Compound	Case	Method	Remark	D_0 [eV]
gas-phase dissociation Mg(NH2)(NEtMe) → Mg(NH2) + NEtMe	-	r2SCAN-D4//ωB97X-D3(BJ)	not checked against measurements	2.68
dissociation of C₂H₃ into CH₂C and H in the gas phase	parent molecule: vinyl radical	B2GP-PLYP-D3(BJ)//ωB97X-D3(BJ)	not checked against measurements	3.38
reaction SeO(g) → Se(g) + O(g)	-	r2SCAN-D4//ωB97X-D3(BJ)	not checked against measurements	4.66
the gas-phase dissociation 4-CF3C6H4NH2 → C6H6N (SMILES Nc1cc[c]cc1) + CF3	parent molecule: 4-(trifluoromethyl)aniline	r2SCAN-D4//ωB97X-D3(BJ)	not checked against measurements	4.50
gas-phase dissociation ZnEtBr → ZnEt + Br	-	PBE0-D3(BJ)//ωB97X-D3(BJ)	not checked against measurements	4.04
gas-phase dissociation MgH(OiPr) → MgH + OiPr	-	B2GP-PLYP-D3(BJ)//ωB97X-D3(BJ)	not checked against measurements	4.26
the gas-phase dissociation SiH3Et → SiH3 + C2H5	-	B2GP-PLYP-D3(BJ)//ωB97X-D3(BJ)	not checked against measurements	3.51
TiF₂(NH₂)(g) dissociating to TiF₂(g) and NH₂(g)	-	r2SCAN-D4//ωB97X-D3(BJ)	not checked against measurements	4.10
ZrF₄(C₂H₄)(g) dissociating to ZrF₄(g) and C₂H₄(g)	-	PBE0-D3(BJ)//ωB97X-D3(BJ)	not checked against measurements	0.30
the gas-phase dissociation FeBr(CO)4 → FeBr(CO)3 + CO	-	PBE0-D3(BJ)//ωB97X-D3(BJ)	not checked against measurements; a ground state's spin is unsure	1.09
WCl₅(OH)(g) dissociating to WCl₅(g) and OH(g)	-	B2GP-PLYP-D3(BJ)//ωB97X-D3(BJ)	not checked against measurements	3.02
dissociation of AlH(OH)₂ into Al(OH)₂ and H in the gas phase	-	CCSD(T)//ωB97X-D3(BJ)	not checked against measurements	3.67